Computed values

| formula | case | method | energy of substitution [eV] |
|---|---|---|---|
| fluorite PuO2 | N-on-O substitution (N_{O}), site fraction 1/16 | SevenNet-l3i5 (machine-learned potential) | 3.66 |